alpha-Al2O3 (R-3c), Ga on Al's site next to Mg on Al's site, charge +1, spin 1, about C1 symmetry, nucleus: O with 3 Al at 1.86 to 2.04 Å, 6.17 Å from the atom with the most spin by r2SCAN on HSE06 geometries => eQV_zz/h at the ¹⁷O nucleus -9.17 MHz, atomic spin population (Voronoi partitioning) 0.548 electrons
ZrC (Fm-3m), Ni migration by the vacancy mechanism, on C's site, paired with a vacancy of C, rich limits set by the pure elements or spontaneous vacancies, ignoring other compounds by r2SCAN (remark: this method missed its lab check; diffusion in real samples may be far faster) => diffusion activation energy at the equilibrium vacancy concentration under Zr-rich conditions 2.54 eV, diffusion activation energy at the equilibrium vacancy concentration under C-rich conditions 3.68 eV
gas-phase reaction MoO2Br2 + CH3SH → MoO2(CH3S)Br + HBr by r2SCAN-D4//ωB97X-D3(BJ) (remark: the same calculation in ωB97M-V missed its lab check on transition metals' reaction enthalpies) => ΔrH(298 K) 20.7 kJ mol⁻¹
the reaction AlBrI3* → AlBrI2* + I* on Al-terminated D023-ZrAl3(110) by rev-vdW-DF2 (remark: this method puts whole depositions too far uphill) => reaction energy for separately adsorbed reactants and products -1.36 eV
amorphous In-Ga-Zn oxide (In:Ga:Zn = 2:3:1), O atom (bonded to 2 In, 1 Ga and 1 Zn; 2.90 Å from the defect) at interstitial H (charge -1; as H on metal; nearest metals In at 1.8 Å, Ga at 1.9 Å, In at 2.5 Å, Zn at 2.6 Å and In at 3.2 Å) by LAK on r2SCAN geometries (remark: such values missed their lab check; a learned potential made the glass; usually not the lowest form at this charge; the sign means little, as η is near 1) => ¹⁷O C_Q 2.69 MHz
reaction HI* → H* + I* on Rh(111) precovered with 1.9 (MeCp) per nm², cell cross-section 1.57 nm^2 by r2SCAN+rVV10//rev-vdW-DF2 (remark: the same calculation in rev-vdW-DF2 missed its lab check on clean surfaces' barriers; a bond is so stretched that an adsorbate may be little more than its pieces; includes a transfer of charge that depends on the cell, and is probably overstated; the saddle is mainly another motion than the bond's breaking; the slab's lower magnetic state isn't used) => transition-state energy relative to the adsorbed reactant 0.10 eV
aqueous HF/H3O⁺ cleavage of the Ge–Ge bond in Ge(OH)3–GeH3, a cluster model for germanium, extra explicit H2O: 3, etchant: 1 mol/L, preassociated, mechanism: associative by ωB97M-V/SMD//B3LYP-D4 (remark: this method missed its lab check; in ωB97M-V/SMD it lies below a neighboring minimum, so is no barrier from that side) => relative Gibbs energy of the third transition state (hydrogen transfer, 25 °C, separated reactants = 0) 168.2 kJ mol⁻¹
monoclinic HfO2 (#14), Ba(Hf)-Sr(Hf), charge -2, on the O site with 3 Hf at 2.04 to 2.14 Å, atom: Sr with 7 O at 2.27 to 2.88 Å, part of the defect by r2SCAN ΔSCF (remark: such values missed their lab check, which had only other elements) => Sr 3d core-level shift with respect to Sr_Hf in the -2 charge state 0.76 eV, initial-state contribution to the Sr 3d core-level shift relative to substitutional Sr on the Hf site in charge state -2 0.80 eV, final-state relaxation contribution to the Sr 3d BE shift (reference: Sr on the Hf sublattice at charge -2) -0.04 eV
reaction of [Pt(OH)4(H2O)2] with C3H4O4 in water to give [Pt(C3H2O4)(OH)2(H2O)2] and 2 H2O, ligand, in any protonation state: malonate by PBE0-D3(BJ)/SMD//B3LYP-D4 with 12 explicit outer waters (remark: not checked against measurements, and ωB97M-V/SMD's mean absolute error on binding constants is 2.5 log units) => decadic logarithm of Keq at 25 °C 9.6
amorphous In-Ga-Zn-O (In:Ga:Zn = 5:1:3), In atom (bonded to 6 O; 2.60 Å from the defect) at interstitial H (charge +1; as a hydroxyl; nearest metals Zn at 2.4 Å, Zn at 2.5 Å, Zn at 2.5 Å, In at 2.6 Å and In at 2.7 Å) by r2SCAN (remark: not checked against measurements; a learned potential made the glass; the structure isn't a minimum in HSE06; includes a lasting rearrangement of the glass; without the cell's charged background, about 0.2 eV higher per unit of positive charge; with the core hole its sign may differ) => initial-state In 1s core-level binding energy shift relative to the In average in the defect-free film 0.09 eV, In 1s binding energy shift in the initial-state approximation, relative to the same atom without the defect 0.13 eV
reaction Ti(CH3)Cl3* + Al* → Ti(CH3)Cl2* + AlCl* on Al-terminated γ-TiAl(110) precovered with 17.5 Al per nm², cell cross-section 1.37 nm^2 by optB88-vdW//rev-vdW-DF2 (remark: the same calculation in rev-vdW-DF2 missed its lab check on clean surfaces' barriers; only an estimate, as no saddle converged; the top lies below the separated reactants or products) => reaction barrier referenced to the separately adsorbed reactants -0.03 eV
a-GaZnO (Ga:Zn = 2:1), O atom (bonded to 2 Ga and 1 Zn; 3.71 Å from the defect) at interstitial H (charge +1; as a hydroxyl; nearest metals Ga at 2.3 Å, Zn at 2.6 Å, Zn at 2.6 Å, Ga at 3.0 Å and Zn at 3.3 Å) by r2SCAN (remark: such values missed their lab check; a learned potential made the glass) => ¹⁷O C_Q 4.48 MHz, electric field gradient asymmetry parameter 0.41